Simulation summary

Within MACE-MPA-0 (machine-learned potential), Fe_Ru in TaMoRu3Pt3 in P-6m2 (1-in-9 replacement) is found to have a substitution energy of 0.27 eV.
Sb substituting for Sn (site 1 of 4) in Sn4GeS4Se in Cm (1 in 12) was studied in optB88-vdW (remark: doubtful: it includes the strain energy of another functional's geometry), where its substitution energy equals 1.19 eV.
Ge_Al in ordered AgAl0.5Ga0.5Te2 in I-4 (1-in-4 replacement) was studied in PET-OMAD-S (machine-learned potential), where its substitution energy equals 1.43 eV.
Sn substituting for Al (site 4 of 4) in WMoPtAl9 in P312 (1 in 27) was studied in PET-OMat-S (machine-learned potential), where its substitution energy equals 1.23 eV.
Within PBEsol, Sn_As in Pt5GaAs in P4/mmm (1-in-4 replacement) is found to have a substitution energy of 0.10 eV.
In_Ca in calcium ruthenium trioxide in P6322 (1-in-6 replacement) was studied in TPSS (remark: doubtful: it includes the strain energy of another functional's geometry), where its substitution energy equals 3.76 eV.
Within OFR2, Sn substituting for Al (6-fold site) in Sc3Cu2Al7 in C2/m (1 in 21) (remark: doubtful: it includes the strain energy of another functional's geometry) is found to have a substitution energy of 0.71 eV.
As substituting for Te (next to 2 Cd and 2 Mg) in MgCd3Te4 in Amm2 (1 in 16) was studied in AM05 (remark: doubtful: it includes the strain energy of another functional's geometry), where its substitution energy equals 1.73 eV.
Within PET-OMat-S (machine-learned potential), Mn_Ti (next to 1 Rh and 12 Ti) in Ti5Rh in P4/mmm (1-in-20 replacement) is found to have a substitution energy of -0.47 eV.
Within HSE06, O_C in HfZr2CN2 in I4/mmm (1-in-5 replacement) is found to have a substitution energy of -2.60 eV.
Mg_Ti in dititanium carbide in I41/amd (1-in-16 replacement) was studied in r2SCAN, where its substitution energy equals 1.98 eV.
Within r2SCAN+rVV10, Ir_Ni in Cu3Au-type MnNi3 (1-in-24 replacement) is found to have a substitution energy of 0.18 eV.
Cd_Nb in D022 NbPd3 (1-in-9 replacement) was studied in r2SCAN, where its substitution energy equals 0.41 eV.
As_S (next to 2 Mo and 1 V) in ZrMo2VS8 in Pmm2 (1-in-16 replacement) was studied in HSE06+D3(BJ) (remark: doubtful: it includes the strain energy of another functional's geometry), where its substitution energy equals 2.00 eV.
Br on the As site in wurtzite gallium arsenide (1 in 24) was studied in HSE06 (remark: doubtful: it includes the strain energy of another functional's geometry), where its substitution energy equals 2.60 eV.
Al_Fe in FeIr4 in C2/m (1-in-6 replacement) was studied in r2SCAN, where its substitution energy equals -1.25 eV.
P substituting for C in TaMoCN in P-3m1 (1 in 8) was studied in MS2 (remark: doubtful: it includes the strain energy of another functional's geometry), where its substitution energy equals 0.31 eV.
Within HSE06, Ge_S (2-fold site) in stibnite antimony sulfide in Pnma (1-in-24 replacement) (remark: doubtful: it includes the strain energy of another functional's geometry) is found to have a substitution energy of 1.42 eV.
Within PET-OMat-S+D3(BJ) (machine-learned potential), Ge substituting for Ga in Ag2Ga2SSe3 in C2 (1 in 8) is found to have a substitution energy of 1.36 eV.
Within r2SCAN+SOC, Y_Sc (6-fold site) in Sc8C3NS3 in R-3m (1-in-16 replacement) (remark: doubtful: it includes the strain energy of another functional's geometry) is found to have a substitution energy of 0.58 eV.
Bi substituting for Te (site 1 of 3) in Mo2V2S5Te3 in P3m1 (1 in 9) was studied in r2SCAN (remark: doubtful: it includes the strain energy of another functional's geometry), where its substitution energy equals 1.07 eV.
Within r2SCAN+D3(BJ), Rh substituting for Hf in 1T-HfTe2 in P-3m1 (1 in 9) is found to have a substitution energy of 2.27 eV.
Nb_Ti in B19 TiPd in Pmma (1-in-16 replacement) was studied in r2SCAN, where its substitution energy equals 0.59 eV.
Ir substituting for Ag in Ag2CO3 in P21/m (1 in 12) was studied in optB88-vdW (remark: doubtful: it includes the strain energy of another functional's geometry), where its substitution energy equals 2.77 eV.
Pt substituting for Ni in Ni3Si in P63/mmc (1 in 18) was studied in HSE06, where its substitution energy equals -0.12 eV.
W substituting for U in YUO4 in I41/amd (1 in 4) was studied in PBEsol (remark: doubtful), where its substitution energy equals 5.95 eV.
Within r2SCAN+SOC, In_Ag (4-fold site) in Sr2Ag3ZnAl4 in C222 (1-in-9 replacement) is found to have a substitution energy of -0.27 eV.
O_S in germanium monosulfide in R3m (1-in-16 replacement) was studied in PBEsol, where its substitution energy equals -0.89 eV.
Within r2SCAN, Zn_Al (next to 8 Al and 4 Mg) in MgAl2 in Fddd (1-in-16 replacement) is found to have a substitution energy of -0.01 eV.
Within PET-OMat-S (machine-learned potential), Fe_Hg in mercuric telluride in F-43m (1-in-16 replacement) is found to have a substitution energy of 0.90 eV.
Within PET-OMat-S+D3(BJ) (machine-learned potential), Lu_Sn in chalcopyrite zinc tin phosphide (1-in-10 replacement) is found to have a substitution energy of -0.97 eV.
Within r2SCAN, La_Ba in rhombohedral Ba2BiTaO6 (1-in-8 replacement) is found to have a substitution energy of 0.16 eV.